ZrTi₃N₄ (I4/mmm, no. 139) | r²SCAN | bulk resistivity at room temperature 22.4 μΩ-cm
MoRu4Al3 (P4/mmm) | PBEsol | bulk resistivity at room temperature 13.3 μΩ-cm
Y4Al2O (I4/mmm) | PBEsol (remark: doubtful) | bulk resistivity at room temperature 91.1 μΩ-cm
Ta₂GeSi₃ (Cm, no. 8) | r²SCAN | bulk resistivity at room temperature 10.4 μΩ-cm [measured: TaGe0.5Si1.5 (alloy, P6222): resistivity = 73 μΩ cm (298 K)]
WTaMoRu (P4mm, no. 99) | r²SCAN | bulk resistivity at room temperature 44.2 μΩ-cm
AuInSn (F4̄3m, no. 216) | PBEsol | bulk resistivity at room temperature 11.5 μΩ-cm
TiMo₃ (Immm, no. 71) | PBEsol | bulk resistivity at room temperature 7.9 μΩ-cm
Ti₂SbP (P6₃/mmc, no. 194) | PBEsol | bulk resistivity at room temperature 28.2 μΩ-cm
MgAg₆Al (P6̄m2, no. 187) | PBEsol | bulk resistivity at room temperature 5.9 μΩ-cm
YCoAl5 (P4/mmm) | r²SCAN | bulk resistivity at room temperature 10.0 μΩ-cm
WTiSi₂ (P2₁/m, no. 11) | PBEsol | bulk resistivity at room temperature 90.6 μΩ-cm
Ta₄WTi (P4/mmm, no. 123) | PBEsol | bulk resistivity at room temperature 36.9 μΩ-cm
ZrTi₃Cu₄ (P4mm, no. 99) | r²SCAN | bulk resistivity at room temperature 24.0 μΩ-cm
hexagonal HfB₂ | r²SCAN | bulk resistivity at room temperature 5.0 μΩ-cm [measured: resistivity = 9.09 μΩ cm]
MoB₄ (P6₃/mmc, no. 194) | r²SCAN | bulk resistivity at room temperature 9.3 μΩ-cm
ZrTi₃N₂S₂ (P3m1, no. 156) | PBEsol | bulk resistivity at room temperature 19.6 μΩ-cm
HfTiAl2 (P4/mmm) | PBEsol | bulk resistivity at room temperature 23.2 μΩ-cm
MgTi₂B₆ (P6/mmm, no. 191), lattice parameters set to MgSc₂B₆ values | r²SCAN | bulk resistivity at room temperature 20.6 μΩ-cm
HfMoSi (P6̄2m, no. 189), lattice parameters set to TaMoSi values | PBEsol | bulk resistivity at room temperature 73.4 μΩ-cm
bcc Ta, under uniaxial strain of -1.2% in the [111] direction | r²SCAN | bulk resistivity at room temperature 14.3 μΩ-cm [measured: unstrained Ta (bcc, Im-3m): resistivity = 12.3 μΩ cm]
Ca₂PtNi₃ (R3̄m, no. 166) | PBEsol | bulk resistivity at room temperature 22.3 μΩ-cm
ZrGaInAl (Pmmm) | PBEsol | bulk resistivity at room temperature 18.4 μΩ-cm
La₃Zn₂Si (Cmmm, no. 65) | PBEsol | bulk resistivity at room temperature 104.9 μΩ-cm
YB2C2 (P4/mbm) | r²SCAN | bulk resistivity at room temperature 17.2 μΩ-cm
La2GaSi2 (Immm) | r²SCAN | bulk resistivity at room temperature 64.4 μΩ-cm
PdPt₃ (I4/mmm, no. 139), lattice parameters set to PdCu₃ values | r²SCAN | bulk resistivity at room temperature 5.5 μΩ-cm
MgZnIn (F4̄3m, no. 216) | r²SCAN | bulk resistivity at room temperature 6.1 μΩ-cm
ZnPdCuSn (I4̄m2, no. 119) | r²SCAN | bulk resistivity at room temperature 12.1 μΩ-cm
AuIn₂ (P4/mmm, no. 123) | r²SCAN | bulk resistivity at room temperature 19.7 μΩ-cm [measured: AuIn2 (Fm-3m): resistivity = 6.3 μΩ cm (273 K)]
PtCuAgZn (P4mm) | r²SCAN | bulk resistivity at room temperature 5.1 μΩ-cm
Sc2CuGa3 (P3m1) | PBEsol | bulk resistivity at room temperature 20.0 μΩ-cm
TaW₂MoP₄ (P3m1, no. 156) | PBEsol | bulk resistivity at room temperature 16.9 μΩ-cm